Computed values

r2SCAN+D3(BJ) gives Re$_\text{Mo}$ (next to 6 S) in MoVS$_{3}$Te (P-6m2) (on 1 of 6 sublattice sites) a lattice constant a of 3.252 Å, a lattice constant c of 25.07 Å, a mean distance from the doped site to its 6 nearest neighbours of 2.393 Å and a change in volume per atom of -0.782 %.